DFT results

crystal, symmetry, theory, remark, bulk elastic modulus [GPa]
monoclinic intermetallic Mo3Ni2, C2/m, PBEsol, -, 266
triclinic AlInNa2SeS3, P1, PBEsol, -, 30
trigonal TiGe2O6, P-31m, SevenNet-0 (machine-learned potential), -, 200
HfFe5, Cmmm, SevenNet-0 (machine-learned potential), doubtful: it relaxed to a cell whose proportions differ from the given one's by over 8%, 133